Computed values

HSE06 on r²SCAN+rVV10 geometries predicts that ilmenite-type SrZrO3 (stress-free) (remark: not checked against measurements; the ilmenite-type cell's phonons weren't tested) has an energy relative to the perovskite phase of 278.8 meV per formula unit. PBEsol predicts that SmAlO3 (ilmenite type) (stress-free) (remark: not checked against measurements; the ilmenite-type cell's phonons weren't tested) has an energy relative to the perovskite phase of 1189.0 meV per formula unit.